DFT results

rhombohedral indium gallium aluminum phosphide (InGa₃Al₃P₇) [No. 160] by PET-OMAD-S (machine-learned potential) → polycrystalline shear modulus in the Voigt-Reuss-Hill approximation 40.51 GPa, E_Hill 103.5 GPa, C11 138.8 GPa, C12 50.42 GPa, C13 41.63 GPa, C33 153.0 GPa
CrPt5 [P4/mmm] by PET-OMat-S (machine-learned potential) → polycrystalline shear modulus in the Voigt-Reuss-Hill approximation 75.79 GPa, E_Hill 203.9 GPa, C11 375.1 GPa, C12 110.6 GPa, C13 177.7 GPa, C33 291.6 GPa